Calculations on Au at a substitutional site (AuSi) in silicon (charge +1, spin 1, about Cs symmetry, nucleus: Si with 3 Si at 2.33 to 2.38 Å and 1 Au at 2.44 Å, 2.44 Å from the atom with the most spin, mean of 2 alike) with DD-PBE0 on HSE06 geometries (remark: the ground state is unsure; the isotropic part lacks core polarization) yield an A_iso(²⁹Si) of -26.9 MHz and an axial spin-dipolar term b of the ²⁹Si A-tensor (A∥ = a_iso + 2b) of -12.0 MHz.